Simulation summary

We ran vdW-DF-cx on Ru3Ta (No. 194) and found that its calculated band gap is 0.00 eV.